orthorhombic Sb4 Th1 Y3 in Cmmm, (201) surface / r2SCAN+rVV10 / work function 3.65 eV
hexagonal Hf1 Mg2 N6 Ta3 in P63/mcm / DFT (r2SCAN) / bulk modulus 277 GPa
I-phase copper(I) tetrathiomolybdate, vacancy on the molybdenum sublattice (V(Mo)) / the study of a defect in HSE06 (with r2SCAN+rVV10's lattice and size correction) / defect's donor level by HSE06, below the conduction-band bottom 1.73 eV / defect's acceptor level by HSE06, above the valence-band top 1.07 eV / defect's deepest level by HSE06, from the nearer band edge 0.92 eV
orthorhombic Na1 Nb3 O6 in Immm / DFT (r2SCAN) / formation energy -2.71 eV per atom
BaGa2SiS6 in P1 / the study of doping limits (r2SCAN, against HSE06's band edges) / n-type doping limit below the conduction-band bottom 1.122 eV / p-type doping limit above the valence-band top 1.18 eV
hexagonal Al6 Fe1 Si2 in P-62m / DFT (r2SCAN) / formation energy -0.02 eV per atom
corundum-type Mg4Ta2O9 in P-3c1 / r2SCAN+rVV10 / density 6.25 g/cm³ / energy above competing phases -22 meV/atom / cohesive energy 6.45 eV/atom
CdSO4 in Cmcm / DFT (r2SCAN) / shear modulus 29 GPa / Young's modulus 76 GPa
orthorhombic Au2 S2 Sn1 Te1 in Imm2, (031) surface / r2SCAN+rVV10 (remark: may be polar) / surface energy 0.30 J/m²
orthorhombic La1 Ni1 Si2 in Cmcm / DFT (r2SCAN) / shear modulus 71 GPa / Young's modulus 177 GPa
hexagonal B1 La1 Mg1 Ni3 in P6/mmm / r2SCAN+rVV10 / volume 14.3 Å³ per atom
tetragonal Co1 La1 O1 Sb1 in P4/nmm / DFT (r2SCAN) / density 7.14 g/cm³ / energy above competing phases 89 meV/atom / cohesive energy 5.30 eV/atom / states at Fermi level 0.31 per eV per atom